DFT results

[BEEF-vdW] Mg3Ru3Ga2B in P31m, In substituting for Ga, 1 in 6 (remark: doubtful: it includes the strain energy of another functional's geometry): substitution energy E_sub = 1.08 eV
[DFT (PBEsol)] trigonal Mg₂SiO₄ in P3̄m1, #164, Ta on the Mg site (Ta_Mg) (site 1 of 2), substitution level 1/8: substitution energy E_sub = 5.21 eV
[PET-OMat-S (machine-learned potential)] pyrite-type MgO₂, Ir on the Mg site (Ir_Mg), substitution level 1/8: substitution energy E_sub = 4.92 eV
[PET-OMat-S (machine-learned potential)] tetragonal NbIr₄Al₅ intermetallic in P4/mmm, #123, Sn on the Al site (Sn_Al) (site 3 of 3), substitution level 1/20: substitution energy E_sub = 2.94 eV